Simulation summary

[r2SCAN] Pd2In3 (space group P-3m1, #164), (10-10) surface, In termination above PdIn and, on the other side, PdIn termination above PdIn: mean surface energy γ = 1.02 J m-2, directionally averaged mean tensile surface stress f = 0.9 N/m
[r2SCAN] Zr5Al3 (space group P63/mcm, #193), (0001) surface, 2 Zr termination above Zr3Al3 and, on the other side, Zr3Al3 termination above 2 Zr: mean surface energy γ = 1.70 J m-2, directionally averaged mean tensile surface stress f = 1.0 N/m
[r2SCAN+rVV10] Cu2CdSnTe2Se2 (space group Fmm2, #42), (001) surface, half a layer of Cu termination above 2 Se and, on the other side, half a layer of Cu termination above 2 Te: mean surface energy γ = 0.40 J m-2, directionally averaged mean tensile surface stress f = 0.1 N/m
[r2SCAN] HoZn3 (space group Pnma, #62), (100) surface, Zn termination above Zn and, on the other side, Zn termination above HoZn: mean surface energy γ = 1.37 J m-2, directionally averaged mean tensile surface stress f = 0.6 N/m
[r2SCAN] delta-MoN (space group P63mc), (0001) surface, ending in half a plane of N over 4 Mo and, on the other side, ending in half a plane of N over N: mean surface energy γ = 2.85 J m-2, directionally averaged mean tensile surface stress f = -0.5 N/m
[r2SCAN] Ba4CaMg (space group P4/mmm), (100) surface, ending in 2 Ba (out of Ba2Ca) over Ba2Mg and, on the other side, ending in Ca (out of Ba2Ca) over Ba2Mg: mean surface energy γ = 0.43 J m-2, directionally averaged mean tensile surface stress f = 0.3 N/m